Calculated properties

When the recoil ejection of O from the surface of reconstructed bare monoclinic HfO2(001) (PKA: O with 3 O–Hf bonds to the surface, depth from topmost atom: 1.59 Å, direction: outward normal, cell: 1.06 nm², temperature: 0 K) is calculated with DFT (r2SCAN), the ⟨d(O-Hf)⟩ to the surface before the kick is 2.10 Å, the QTAIM charge of the kicked O atom prior to the kick is -1.31 e and the mean Bader charge on the bonded Hf neighbors before the kick is 2.57 e.